Computed values

Q: What does MACE-MPA-0 (machine-learned potential) give for VFe4Pd (#216)?
A: The compression modulus is 174 GPa.

Task: estimate the MACE-MPA-0 (machine-learned potential) result for ordered MgS0.8Se0.2 (#160).
Answer: compression modulus 54 GPa

Q: What does MACE-MPA-0 (machine-learned potential) give for MgIr2Al3 (#123)?
A: The compression modulus is 122 GPa.

Task: estimate the DFT-PBEsol result for ZrVGa (I4/mmm).
Answer: compression modulus 145 GPa

Task: estimate the PET-OMat-S (machine-learned potential) result for CaSnTe2 (#123).
Answer: compression modulus 38 GPa

Task: estimate the DFT-PBEsol result for CsRbTeF6 (#143).
Answer: compression modulus 21 GPa

Q: What does DFT-PBEsol give for Mg2SiGeO6 (#12)?
A: The compression modulus is 194 GPa.

Q: What does DFT-HSE06 give for WPt2Cu (#123)?
A: The compression modulus is 236 GPa.

Task: estimate the DFT-PBEsol result for Ru3InSi2 (#123).
Answer: compression modulus 226 GPa

Task: estimate the DFT-PBEsol result for BaMgTl2Cl6 (#148).
Answer: compression modulus 22 GPa

Q: What does MACE-MPA-0 (machine-learned potential) give for Y2AgSn (#38)?
A: The compression modulus is 54 GPa.

Task: estimate the rVV10 result for Al4Te2SeS (R3m).
Answer: compression modulus 30 GPa